Calculated properties

α-Al2O3 with a hydroxylated (1-102) facet carrying terminal OH at 4.1 nm⁻² and bridged OH at 4.1 nm⁻², C atom (bonded to 3 H and O) of intact adsorbed MeOH, adsorption density 0.82 nm⁻²; r2SCAN ΔSCF on r2SCAN+rVV10 geometries; BE(C 1s) relative to E_vac of the surface prior to adsorption (single-line experimental calibration) 291.93 eV
amorphous In-Ga-Zn oxide (In:Ga:Zn = 4:1:1), O atom (bonded to 1 In and 3 Zn; 3.79 Å from the defect) at interstitial H (charge -1; as a hydroxyl; nearest metals Zn at 2.4 Å, In at 2.5 Å, Zn at 2.7 Å, In at 2.8 Å and In at 3.0 Å); r2SCAN (remark: not checked against measurements; a learned potential made the glass; it may ionize in a larger cell; metals trap two of the electrons, and in HSE06 such forms are almost never as stable as charge +1; without the cell's charged background, about 0.2 eV higher per unit of positive charge; with the core hole its sign may differ); O 1s binding energy shift without final-state effects, relative to the O average in the defect-free film -0.09 eV; initial-state O 1s core-level binding energy shift relative to the same atom in the defect-free structure 0.02 eV
Y2O3(111) (bixbyite, fluorinated, bridging F at 3.1 nm⁻²), O atom (in CHO2; bonded to C, and to 2 Y of the surface) of reacted HCOOH (split into CHO2 (on Y) and H (on O)), adsorption density 0.52 nm⁻²; PBEsol ΔSCF on r2SCAN+rVV10 geometries (remark: not checked against measurements; other products may be lower); chemical shift ΔEb of the oxygen 1s binding energy relative to oxygen bonded to carbon in HCOOH vapour -2.01 eV
amorphous In-Ga-Zn oxide (In:Ga:Zn = 2:3:1), In atom (neighbours O at 2.09, 2.14, 2.15, 2.17 and 2.17 Å; nearest metal Zn at 3.09 Å; 6.31 Å from the defect) at an O vacancy holding one H (charge 0; as H on metal; the missing O was bonded to 1 In and 2 Ga; nearest metals Ga at 1.8 Å, Ga at 2.0 Å, In at 2.5 Å, In at 2.6 Å and Ga at 3.5 Å); r2SCAN (remark: a learned potential made the glass; it may ionize in a larger cell; this form is never the stable one in HSE06); l = 0 component of the spin population in the atom's PAW augmentation sphere 0.007 electrons; on-site p spin magnetisation within the PAW radius 0.001 electrons; d-orbital spin population in the atom's PAW sphere 0.000 electrons
clean Ta(110) surface, C atom (in C2H6Ga; bonded to 3 H and Ga) of the adsorbed product of the step GaMe3 → GaMe2* + Me*, adsorption density 0.81 nm⁻²; PBEsol ΔSCF on r2SCAN+rVV10 geometries (remark: not checked against measurements; the product may have lower forms); EB(C 1s) + Φ(adsorbate-free surface) − EB(C 1s, C bonded to 3 H and Ga in gas-phase GaMe3) -1.12 eV
baddeleyite (O2Zr), lanthanum replacing zirconium next to titanium replacing zirconium (La_{Zr}–Ti_{Zr}), charge -2, spin 1/2, about C1 symmetry, nucleus: O with 1 Ti at 2.02 Å and 2 Zr at 2.02 to 2.14 Å, 2.02 Å from the atom with the most spin; HSE06; isotropic ¹⁷O hyperfine constant A_iso 2.41 MHz; electron–nuclear dipolar coupling constant T for ¹⁷O (A∥ = A_iso + 2T) -1.70 MHz; ¹⁷O NQCC -0.56 MHz; asymmetry parameter of the electric-field-gradient (EFG) tensor 0.86; ∫(ρ↑ − ρ↓) dV over the atom's Voronoi cell 0.010 electrons; spin-up minus spin-down p occupation in the atom's PAW sphere -0.003 electrons
m-HfO2, lutetium replacing hafnium next to titanium replacing hafnium (Lu_{Hf}–Ti_{Hf}), spin-3/2 center with charge +2 and roughly C1 symmetry; HSE06; spin population summed over all Hf atoms -0.08 electrons; spin population summed over all Lu atoms -0.01 electrons; spin population summed over all O atoms 3.14 electrons; spin population summed over all Ti atoms -0.06 electrons
amorphous In-Ga-Zn-O (In:Ga:Zn = 2:1:2), O atom (bonded to 3 In and 1 Zn; 3.00 Å from the defect) at an O vacancy with one H 2.2 Å away (charge -1; as H on metal; the missing O was bonded to 1 In and 3 Zn; the metals nearest to the vacant site are Zn at 1.5 Å, In at 1.9 Å, Zn at 2.4 Å, Zn at 2.5 Å and Zn at 3.7 Å); r2SCAN (remark: such values missed their lab check; a learned potential made the glass; metals trap two of the electrons, and in HSE06 such forms are almost never as stable as charge +1); ¹⁷O quadrupolar coupling constant C_Q 1.41 MHz; EFG tensor asymmetry 0.70
α-quartz O2Si, hafnium replacing silicon next to hafnium replacing silicon (Hf_{Si}–Hf_{Si}), charge -1, spin 1/2, about C1 symmetry, nucleus: O with 2 Hf at 1.93 to 1.97 Å, 1.97 Å from the atom with the most spin; PBEsol on HSE06 geometries (remark: the sign means little, as η is near 1); ¹⁷O NQCC 1.49 MHz
Y replacing Hf in the TiN(001)/m-HfO2(010)/TiN(001) stack with 3.7 additional O per square nanometre, 2.8 Å from the electrode's outer plane at interface 1, at a site bonded to 6 O, 9.4×10¹³ per cm²; PBEsol (remark: one site in one model; only its sign was checked against measurements); electron Schottky barrier shift (positive if the effective work function rises) 0.19 eV
beta-N4Si3 in P63/m, germanium replacing silicon next to hafnium replacing silicon (Ge_{Si}–Hf_{Si}), charge -1, spin 1/2, about C1 symmetry, nucleus: N with 3 Si at 1.72 to 1.76 Å, 3.18 Å from the atom with the most spin; HSE06 (remark: this charge is never the stable one); spin-up minus spin-down p occupation in the atom's PAW sphere 0.020 electrons
Si, substitutional gallium next to interstitial chromium (Ga_{Si}–Cr_{i}), charge +1, spin 2, about Cs symmetry, nucleus: Si with 4 Si at 2.33 to 2.41 Å and 1 Cr at 2.54 Å, 2.54 Å from the atom with the most spin; PBEsol on HSE06 geometries; ∫(ρ↑ − ρ↓) dV over the atom's Voronoi cell 0.089 electrons
amorphous In-Ga-Zn-O (In:Ga:Zn = 1:1:2), O atom (neighbours Zn at 1.82 Å (which has 4 O), Zn at 1.91 Å (4 O), In at 2.14 Å (6 O)), pristine, quenched model 8, 1 eV broadening, energies calibrated against the measured ZnO peak; r2SCAN with a full core hole (remark: such values missed their lab check; a learned potential made the glass); O K-edge XAS peak position (5th of 6 peaks) 544.4 eV; O K-edge XAS peak position (6th of 6 peaks) 547.2 eV
TaSi2 in P6222, H migration by the interstitial mechanism, no tunneling, in the fastest direction, along [001], under 1 bar of H2, as if the solution stayed dilute and no compound formed; PBEsol + harmonic transition-state theory on rescaled r2SCAN geometries and vibrations (remark: not checked against measurements); log₁₀[Φ/(atoms m⁻¹ s⁻¹)] at 100 °C 1.5; log₁₀[Φ/(atoms m⁻¹ s⁻¹)] at 400 °C 9.4; log₁₀[Φ/(atoms m⁻¹ s⁻¹)] at 800 °C 13.2
O vacancy near an interface of the HfO2/SiO2/Si(001) stack, 1.7 Å into the amorphous SiO2 from interface 3, the second interface of SiO2 with HfO2, at a site bonded to 2 Si, Fermi level at the VBM of Si, against O2 molecules; HSE06 (remark: one site in one model; not converged with the cell's size; not checked against measurements); formation energy (q = +2) 5.69 eV
gas-phase dissociative ionization e⁻ + Ti(OMe)4(NHMe2) → Ti(OMe)4 + HNMe2⁺ + 2 e⁻; PBE0-D3(BJ)//ωB97X-D3(BJ) (remark: not checked against measurements); thermochemical reaction threshold ΔE(0 K) 8.59 eV
fivefold site on the (01-12) surface of GaF3, ligand transfer F* + SOCl2 → Cl* + SOFCl, which hands Cl to a top Ga atom (originally bonded to 5 F), A = 2.01 nm² per surface cell; transition-state theory on HSE06-D3(BJ)//r2SCAN+rVV10 (remark: r2SCAN+rVV10 missed its lab check on barriers; the barrier may be largely the molecule's release from another site); log10 of the rate per vacant site in s⁻¹ for barrier crossing from the gas phase, 1 Torr and 250 °C 1.3; log10 of the rate per vacant site in s⁻¹ for barrier crossing from the gas phase, 1 Torr and 350 °C 1.1; common logarithm of the elementary-step rate constant in s⁻¹ at 150 °C, referenced to the adsorbed state -0.4; common logarithm of the elementary-step rate constant in s⁻¹ at 250 °C, referenced to the adsorbed state 2.0; common logarithm of the elementary-step rate constant in s⁻¹ at 350 °C, referenced to the adsorbed state 3.7
Si2H6(ads) → SiH3SiH2(ads) + H(ads) on acac-precovered (2.6 nm⁻²) Co/Si-terminated CoSi(100), 1.56 nm² cell, acac: acetylacetonate; optB88-vdW//rev-vdW-DF2 (remark: the same calculation in rev-vdW-DF2 missed its lab check on clean surfaces' barriers; the surface itself rearranges; the layer rearranges into a higher form than its reference, and a lower one may exist; it may split as it lands); forward barrier Ea,fwd, referenced to the adsorbed reactant 0.27 eV
ordered Hf0.5Zr0.5O2 in Pc, lanthanum replacing zirconium next to nitrogen replacing oxygen (La_{Zr}–N_{O}), ordered alloy, ground-state structure in each charge state; HSE06 (remark: its two charges lie on unlike sites or axes; not checked against measurements); E(+2/+1) - E_VBM 1.85 eV; pressure derivative of the (+2/+1) level position above the valence-band maximum -3 meV/GPa; pressure coefficient of the depth of the (+2/+1) charge transition level below the conduction band edge 13 meV/GPa
OH-covered bixbyite In2O3(111), bridging OH site density 3.4 per nm², reaction O-H* + GaMe3 → O-GaMe2* + CH4 (first ligand exchange), lateral cell area of 1.78 nm²; r2SCAN+rVV10 (remark: not checked against measurements); adsorption energy before reaction (negative if bound) -1.54 eV; reaction energy with both reactants and products at infinite separation -1.56 eV; reaction energy ΔE, separated reactants → separated products, at the most favorable site found -2.15 eV; reaction energy ΔE, separated reactants → adsorbed products (before desorption) -1.78 eV; E_des of the gaseous product 0.22 eV
BN in F-43m, Fe on B's site, charge -2, 3 unpaired electrons, no free-carrier scattering, 1e20 defects/cm³; HSE06 (partly with r2SCAN force constants) + T-matrix and Boltzmann transport (remark: the same calculation in r2SCAN missed its lab check on dopants that give free carriers; the defect's scattering is probably a little low; leaves out scattering by the defect's spin or reorientation; from a small supercell, whose images affect the defect strongly); phonon heat conductivity at a temperature of 200 K 559 W/m-K; phonon heat conductivity at a temperature of 400 K 296 W/m-K; phonon heat conductivity at a temperature of 600 K 250 W/m-K
[Ni(C6H18N4)(H2O)2]²⁺(aq), octahedral, triplet, ligand bound by 4 amine N; ligand, in any protonation state: triethylenetetramine; B3LYP-D4/C-PCM with 12 explicit outer waters; average distance from nickel to the coordinated amino nitrogen 2.116 Å; average Ni–O distance to the coordinated water molecules 2.159 Å; number of hydrogen bonds donated to outer-sphere water molecules 6; number of solute–outer water hydrogen bonds with the solute as acceptor 2
bare Al(111) surface, ordered monolayer of the alkyne C20H38 (R-C≡CH → RCC* + ½ H2, R = octadecyl); rev-vdW-DF2 (remark: not checked against measurements; a thicker slab binds a little more weakly; a small difference, which magnifies errors); reaction energy per additional molecule as coverage goes from 3.63 to 4.15 nm⁻² (negative if favourable) -2.1 eV; reaction energy per additional molecule as coverage goes from 4.15 to 4.84 nm⁻² (negative if favourable) -1.4 eV
interfacial Mn at coincident Mo(110)/TiN(001), interfacial solute density of one atom per 0.84 nm², 12:10 surface cells in coincidence at 26.2°, TiN side strained by -1.9% and -4.1%; PBEsol (remark: not checked against measurements; an idealized interface, with no sites tried inside the TiN); solute binding energy at the most stable site relative to a substitutional site in bulk Mo, negative if bound -0.40 eV
CSi in P63mc, Cl on C's site at the Si core of the basal 30° Shockley partial, 4H polytype, Burgers vector 1/3⟨1-100⟩, line along ⟨11-20⟩, glide plane (0001), core structure: glide set, with its core atoms paired along the line, one defect per 12.3 Å of line; HSE06 on r2SCAN geometries (remark: the same calculation in r2SCAN missed its lab check in Si); segregation energy to the dislocation for charge state +3, sign chosen so that positive means attraction 0.96 eV; segregation energy to the dislocation for charge state +2, sign chosen so that positive means attraction 1.03 eV; segregation energy to the dislocation for charge state +1, sign chosen so that positive means attraction 1.50 eV; segregation energy to the dislocation for charge state 0, sign chosen so that positive means attraction 1.47 eV; segregation energy to the dislocation for charge state -1, sign chosen so that positive means attraction 1.47 eV
CN4Si2 in Aea2, calcium replacing silicon (Ca_{Si}); DD-RSH-CAM; ZPL of the conduction-band-to-defect transition (initial charge state -1) 4.79 eV; Franck-Condon shift dFC for capture of an electron by a center of charge -1 1.29 eV; mean phonon energy ħω for electron capture at q = -1 97 meV; classical electron capture barrier ΔEb (initial charge -1) 2.35 eV; photoluminescence peak energy for radiative recombination of a conduction-band electron with the defect in charge state -1 3.49 eV; luminescence band width at 300 K for capture of an electron by the defect with charge -1 0.85 eV
reaction Ir(EtCp)(chd)* → Ir(EtCp)* + chd* on Ir(111) precovered with 5.6 CO per nm², 1.61 nm² cell, chd: 1,3-cyclohexadiene; optB88-vdW//rev-vdW-DF2 (remark: the same calculation in rev-vdW-DF2 missed its lab check on clean surfaces' barriers; the barrier may be too high, as the path starts above the reactants' lowest state; the clean surface's value is doubtful; DFT didn't follow the whole path); transition-state energy relative to that on the clean surface, both referenced to the gas phase 0.63 eV
AlOs in Pm-3m, calcium replacing osmium (Ca_{Os}); r2SCAN (remark: not checked against measurements); Ca impurity formation energy, referenced to bulk Ca and bulk Os 2.35 eV
RhCl3 adsorbed on O-precovered Rh(111) with 9.9 O atoms per nm², lateral cell area: 1.01 nm²; optB88-vdW//rev-vdW-DF2 (remark: the same calculation in rev-vdW-DF2 missed its lab check on clean surfaces; the layer rearranges into a higher form than its reference, and a lower one may exist; the search may have missed a lower arrangement of the layer); ΔE_ads (negative for stable adsorption) -2.48 eV
Ru adatom on Ru(0001) at a B step with a triangular microfacet and Ni at every third edge site; transition-state theory on RPBE with PBEsol's prefactor (remark: the same calculation in r2SCAN+rVV10 missed its lab check on barriers; functionals disagree on its spin; the added element's arrangement is assumed); hopping rate per path for step descent at 25 °C 1000 s⁻¹; hopping rate per path for step descent at 100 °C 80000 s⁻¹; hopping rate per path for step descent at 250 °C 1.2e+07 s⁻¹; hopping rate per path for step descent at 400 °C 1.8e+08 s⁻¹
zinc-blende SZn, interstitial arsenic (As_{i}), at the chemical-potential limit giving the lowest formation energy, Δμ(As) = 0 eV (elemental reference); r2SCAN with HSE06 band edges (remark: a lower state may be missing; not checked against measurements); E_form at the VBM (q = +2) 1.96 eV; E_form at the VBM (q = +1) 2.62 eV; E_form at the VBM (q = -1) 6.46 eV; E_form at the VBM (q = -2) 10.45 eV
zinc-blende GaP in F-43m, Au on Ga's site, charge -1, spin 1/2, about Cs symmetry, nucleus: P with 4 Ga at 2.35 to 2.37 Å, 3.84 Å from the atom with the most spin; PBEsol on HSE06 geometries (remark: the isotropic part lacks core polarization; in a test radical the isotropic part was over 25% off the all-electron value); ³¹P isotropic hyperfine interaction a_iso 16.9 MHz; anisotropic part of the ³¹P hyperfine tensor, (A∥ − a_iso)/2 7.33 MHz